Computed values

| Crystal | Symmetry | System | Functional | Remark | Result |
|---|---|---|---|---|---|
| copper(II) hydrogen selenite (Cu(HSeO3)2) | P21/c | - | r²SCAN+rVV10 | - | total magnetic moment per atom 0.00 μB/atom |
| SnAsSe3 | P63mc | - | r²SCAN+rVV10 | has imaginary modes; without LO-TO splitting | highest phonon wavenumber at q = 0 (without LO–TO splitting) 227 cm^-1 |
| HgIn4Te3 (mercury indium telluride) | P2/c | - | r²SCAN+rVV10 | - | vibrational contribution to the free energy at 50 K 12 meV atom⁻¹; vibrational contribution to the free energy at 100 K 1 meV atom⁻¹; vibrational contribution to the free energy at 200 K -35 meV atom⁻¹; vibrational contribution to the free energy at 298 K -84 meV atom⁻¹; vibrational contribution to the free energy at 600 K -278 meV atom⁻¹; vibrational contribution to the free energy at 1000 K -595 meV atom⁻¹ |
| Gd3MgAlS7 (gadolinium magnesium aluminum sulfide) | P63 | at 600 K | r2SCAN | - | κL along a 0.87 W/m·K; lattice thermal conductivity along the b axis 0.87 W/m·K; lattice part of the thermal conductivity along c 1.4 W/m·K |
| Cu3VTeS3 | R3m | - | r2SCAN | - | formation energy per atom -0.62 eV/atom |
| Si2BP | I-42d | - | HSE06 + spin-orbit coupling | - | undoped electrical conductivity over relaxation time at 600 K 0.00090 ×10¹⁸ per Ω m s; undoped electrical conductivity over relaxation time at 900 K 0.037 ×10¹⁸ per Ω m s |
| BZBP (Ba3ZnB5O10(PO4)) | Pmn21 | at 300 K | r2SCAN | - | cutoff frequency for 50% of the phonon heat transport in 100 nm grains 56 cm^-1; cutoff frequency for 90% of the phonon heat transport in 100 nm grains 479 cm^-1 |
| Cu3TaTeSe2S | Cm | electrons | HSE06 + spin-orbit coupling | - | thermoelectric power (TEP) at 900 K with doping of 1e+18 per cubic centimetre -742 μV/K; thermoelectric power (TEP) at 900 K with doping of 1e+19 per cubic centimetre -544 μV/K; thermoelectric power (TEP) at 900 K with doping of 1e+20 per cubic centimetre -345 μV/K; thermoelectric power (TEP) at 900 K with doping of 1e+21 per cubic centimetre -148 μV/K |